Calculated properties

Hf3SnO8 (space group I-42m, #121), (001)-plane biaxial strain: +2.4%
functional: r²SCAN
energy difference ΔE with respect to the unstrained lattice: 21.27 meV per atom
avg. in-plane stress (+ = tension): 12.24 GPa

epsilon-InSe, [11-20] axis strained uniaxially by +1.5%
functional: MACE-MPA-0+D3(BJ) (machine-learned potential)
energy difference ΔE with respect to the unstrained lattice: 1.113 meV per atom
stress along the uniaxial loading direction (positive for tension): 0.776 GPa

CsKPbF6 (space group P3m1, #156), (0001)-plane biaxial strain: -2%
functional: OFR2
energy difference ΔE with respect to the unstrained lattice: 2.184 meV per atom
avg. in-plane stress (+ = tension): -1.044 GPa

Mg6GeO8 (space group Fm-3m), -1.5% biaxial strain in the (001) plane
functional: rigid-ion Morse (force field)
energy difference ΔE with respect to the unstrained lattice: 3.955 meV per atom
avg. in-plane stress (+ = tension): -4.308 GPa

MgZn4O5 (space group I4/mmm, #139), (100)-plane biaxial strain: -0.75%
functional: r²SCAN
energy difference ΔE with respect to the unstrained lattice: 1.181 meV per atom
avg. in-plane stress (+ = tension): -2.631 GPa

YZnPO (space group R-3m, #166), +6.75% shear, axes [1-100] and [11-20]
functional: r²SCAN
energy difference ΔE with respect to the unstrained lattice: 14.82 meV per atom
shear stress: 4.264 GPa

Cd3ZnSTe3 (space group R3m), +3% biaxial strain in the (11-20) plane, other dimensions held
functional: Stillinger-Weber (force field)
energy difference ΔE with respect to the unstrained lattice: 18.75 meV per atom
avg. in-plane stress (+ = tension): 3.191 GPa

MnAl5 (space group P-62m), +1% biaxial strain in the (0001) plane
functional: SCAN
energy difference ΔE with respect to the unstrained lattice: 2.635 meV per atom
avg. in-plane stress (+ = tension): 2.855 GPa

MgInAlO4 (space group R3m, #160), [0001] axis strained uniaxially by +3%
functional: r²SCAN
energy difference ΔE with respect to the unstrained lattice: 6.256 meV per atom
stress along the uniaxial loading direction (positive for tension): 6.206 GPa

GaAlN2 (space group P4/mmm, #123), (100)-plane biaxial strain: +1%
functional: r²SCAN
energy difference ΔE with respect to the unstrained lattice: 3.412 meV per atom
avg. in-plane stress (+ = tension): 6.254 GPa

fluorite-type SrCl2, [110] axis strained uniaxially by -1.6%
functional: rev-vdW-DF2
energy difference ΔE with respect to the unstrained lattice: 0.745 meV per atom
stress along the uniaxial loading direction (positive for tension): -0.509 GPa

moissanite-6H (SiC), (0001)-plane biaxial strain: +2.4%
functional: MEAM (force field)
energy difference ΔE with respect to the unstrained lattice: 20.84 meV per atom
avg. in-plane stress (+ = tension): 12.96 GPa

Rb2Ca2SbBi (space group P4mm, #99), [100] axis strained uniaxially by -3%
functional: r²SCAN
energy difference ΔE with respect to the unstrained lattice: 3.985 meV per atom
stress along the uniaxial loading direction (positive for tension): -1.009 GPa

Ag2Ga2S3Te (space group C2, #5), (001) biaxial strain, ε∥ = +3%, ε⊥ = 0
functional: LDA
energy difference ΔE with respect to the unstrained lattice: 17.59 meV per atom
avg. in-plane stress (+ = tension): 3.946 GPa

RuCo2NiSi8 (space group P4/mmm, #123), (001)-plane biaxial strain: +3%
functional: r²SCAN
remark: doubtful
energy difference ΔE with respect to the unstrained lattice: 9.486 meV per atom

CdAlSbSe (space group R3m, #160), (0001)-plane biaxial strain: -2.4%
functional: PBEsol
energy difference ΔE with respect to the unstrained lattice: 11.09 meV per atom
avg. in-plane stress (+ = tension): -2.564 GPa